Crystal  Space group  Case  Theory  Remark  Transition level above valence band (0/-1) [eV]  Transition level below conduction band (0/-1) [eV]
In2Li2SiSe6  Cc  V_Li defect, site 4a at 0 0.1 0  r2SCAN+rVV10 with HSE06 band edges  further charges may be stable  0.61  1.85